DFT results

Ba2CaAu [P4mm] / r2SCAN / D(E) averaged from about 0.4 eV below to about 0.4 eV above EF: 0.980 states/eV per atom
AlZr3C2 MAX phase, Sr incorporated on the Zr sublattice (6-fold site), 1 of 18 replaced / HISS / D(E) averaged from about 0.4 eV below to about 0.4 eV above EF: 0.224 states/eV per atom
MoTiS4 [#187] / r2SCAN+D3(BJ) (remark: doubtful: the average over energy may be far from the value at the Fermi level itself, and can even change the other way) / D(E) averaged from about 0.4 eV below to about 0.4 eV above EF: 0.270 states/eV per atom
PdNb8 [#139] / r2SCAN+rVV10 / D(E) averaged from about 0.4 eV below to about 0.4 eV above EF: 0.867 states/eV per atom
Mg2NiCu [Fm-3m], Ir substituting for Cu, 1 in 8 / optB88-vdW / D(E) averaged from about 0.4 eV below to about 0.4 eV above EF: 0.450 states/eV per atom
Zn8Ti3Zr [#156], neutral Zn vacancy (site 1 of 4), supercell size: 36 atoms / r2SCAN+D3(BJ)-ATM / D(E) averaged from about 0.4 eV below to about 0.4 eV above EF: 0.466 states/eV per atom / spin polarization around the Fermi energy: -4.16 % / total spin moment per cell: 16.62 Bohr magnetons / largest local magnetic moment (spin contribution): 1.390 Bohr magnetons
Ga7Ni5Sc [#44] / LDA (remark: doubtful: the average over energy may be far from the value at the Fermi level itself, and can even change the other way) / D(E) averaged from about 0.4 eV below to about 0.4 eV above EF: 0.511 states/eV per atom
PtNi5Co2Fe8 [#12], two solute atoms far from each other / PBEsol / D(E) averaged from about 0.4 eV below to about 0.4 eV above EF: 1.030 states/eV per atom / spin polarization around the Fermi energy: -21.97 % / total spin moment per cell: 54.01 Bohr magnetons / largest local magnetic moment (spin contribution): 2.624 Bohr magnetons
Mg2PdZn5 [I4/mmm], Mn substituting for Mg, 1 in 8 / PBEsol / D(E) averaged from about 0.4 eV below to about 0.4 eV above EF: 0.336 states/eV per atom / spin polarization around the Fermi energy: -14.37 % / largest local magnetic moment (spin contribution): 3.183 Bohr magnetons
SnSi3 [#6], neutral Si vacancy (site 2 of 9), supercell size: 24 atoms / PBEsol / D(E) averaged from about 0.4 eV below to about 0.4 eV above EF: 0.211 states/eV per atom
Ta2W2MoRu5 [P2/m] / WC / D(E) averaged from about 0.4 eV below to about 0.4 eV above EF: 0.672 states/eV per atom
Ca2Pd3Sb2 [C2/m] / r2SCAN / D(E) averaged from about 0.4 eV below to about 0.4 eV above EF: 0.383 states/eV per atom
phi-In2Ag [#140] / HSE06 / D(E) averaged from about 0.4 eV below to about 0.4 eV above EF: 0.336 states/eV per atom
LiWF6 [Fm-3m], Ca substituting for Li, 1 in 4 / r2SCAN+SOC (remark: doubtful: the average over energy may be far from the value at the Fermi level itself, and can even change the other way) / D(E) averaged from about 0.4 eV below to about 0.4 eV above EF: 0.684 states/eV per atom
Hf4CuGa [P4/mcc] / r2SCAN+SOC / D(E) averaged from about 0.4 eV below to about 0.4 eV above EF: 1.052 states/eV per atom
alpha′-InAg3 [#221], Zn incorporated on the Ag sublattice, 1 of 24 replaced / LDA (remark: doubtful) / D(E) averaged from about 0.4 eV below to about 0.4 eV above EF: 0.312 states/eV per atom